Simulation summary

| formula | space group | functional | formation energy per atom [eV per atom] |
|---|---|---|---|
| tetragonal CoFe2Ni | P4/mmm | MACE-MPA-0 (machine-learned potential) | 0.00 |